Calculated properties

titanium dioxide-II(100) slab (Pbcn), 4.6 Å thick layer by PBE => surface energy γ 0.99 J/m2; vs measured: TiO2 (rutile, P42/mnm): mean surface energy = 2.2 J/m² (anhydrous surface)